compound & case & method & remark & ΔE$_{B}$(Zn 2p3/2) relative to the substrate line [eV] \\
\hline
hydroxyl-covered wurtzite-type ZnO(0001) bearing 5.6 bridge-bonded OH groups per square nanometer & surface Zn atom (bonded to 4 O; 1.4 Å below the adsorbate-free surface's top heavy atom) beside intact adsorbed ZnEt2, coverage 0.92 per nm² & PBEsol ΔSCF on r2SCAN+rVV10 geometries & its lab check passed, but had no case like this; the slab has an unscreened polarization field; the slab's own field lowers the top's lines by roughly 0.2 eV against the substrate's; at best metastable, as a reacted form is lower; a bond of the surface opens & 0.42 \\